Simulation summary

PBE predicts that the (101) surface of PdNi2 (space group I4/mmm) (12.9 Å film) has a density of states within about 0.2 eV of the Fermi level of 1.673 states/eV per atom, a spin polarisation near the Fermi level of -77.18 % and a largest spin moment on one atom of 0.829 μB. PBE predicts that a neutral phosphorus-site vacancy (V_P) in Na4AuCuP2 (space group C2/m) (supercell of 32 atoms) (remark: doubtful) has a net spin moment of the cell of 0.486 μB and a largest spin moment on one atom of 0.011 μB.